First-principles data

(110)-oriented CsCl-type cesium bromide surface in Pm-3m, cubic, 9.0 Å thick by PBE+D3(BJ) (remark: doubtful: it includes the strain energy of another functional's geometry) → surface energy 0.25 J/m2
(100)-oriented IrCo6 surface in C2/m, monoclinic, 4.1 Å thick by MACE-MPA-0 (machine-learned potential) → surface energy 2.31 J/m2
(001)-oriented TiNiGe surface in Pnma, orthorhombic, 7.1 Å thick by DFT-PBEsol → surface energy 2.59 J/m2
HfO2 in P42/nmc, (100) surface, 9.0 Å film by DFT (LDA) (remark: doubtful: it includes the strain energy of another functional's geometry) → surface energy 1.96 J/m2
(010)-oriented WPdSi surface in Pnma, orthorhombic, 5.5 Å thick by PET-MAD-S 1.6 (machine-learned potential) → surface energy 2.12 J/m2
(100)-oriented magnesium metasilicate surface in C2/m, monoclinic, 10.3 Å thick by DFT-PBEsol → surface energy 1.12 J/m2
Zr2N in P42/mnm, (001) surface, 4.9 Å film by r2SCAN+rVV10 (remark: doubtful: it includes the strain energy of another functional's geometry) → surface energy 2.54 J/m2
CdZnO2 in P4/mmm, (110) surface, 6.8 Å film by DFT-PBEsol → surface energy 0.53 J/m2
(010)-oriented TaNSe surface in P2_1/c, monoclinic, 8.6 Å thick by PET-OMat-S (machine-learned potential) → surface energy 0.51 J/m2
(110)-oriented zinc-blende cadmium sulfide surface, 16.8 Å thick by PW91 (remark: doubtful: it includes the strain energy of another functional's geometry) → surface energy 0.44 J/m2
(11-20)-oriented WZ gallium arsenide surface, 8.0 Å thick by bond-order (force field) → surface energy 1.08 J/m2; vs observed: GaAs (zinc-blende, F-43m): surface energy 0.86 J/m² ((110) face)
MnFe2 in P-3m1, (10-10) surface, 6.8 Å film by MEAM (force field) → surface energy 2.06 J/m2
(11-20)-oriented diniobium carbide surface in P-3m1, trigonal, 6.3 Å thick by DFT-PBE → surface energy 3.06 J/m2
(001)-oriented rhodium surface in Fm-3m, cubic, 11.5 Å thick by DFT (LDA) (remark: doubtful: it includes the strain energy of another functional's geometry) → surface energy 3.00 J/m2
(001)-oriented Ni2Cu3 surface in Immm, orthorhombic, 18.6 Å thick by vdW-DF-C09 → surface energy 2.53 J/m2
(001)-oriented PdNiGe surface in P4/nmm, tetragonal, 12.4 Å thick by DFT-PBE (remark: doubtful: it includes the strain energy of another functional's geometry) → surface energy 1.00 J/m2